DFT results

tetragonal LiGaAl2As2Se2 (P-4m2, No. 115), carriers: holes
functional: a model fitted to full electron-phonon transport (PBEsol, on bands fitted to HSE06's, with spin-orbit coupling)
best power factor with holes, as a mean over directions, by a model fitted to full matrix elements: 5.5 μW/(cm K²)